Computed values

compound & space group & theory & real part of the dielectric function at 633 nm & imaginary part of the dielectric constant at a wavelength of 633 nm \\
\hline
SrPtAuBi2 & P21/m & r2SCAN+rVV10 & -1.1 & 16 \\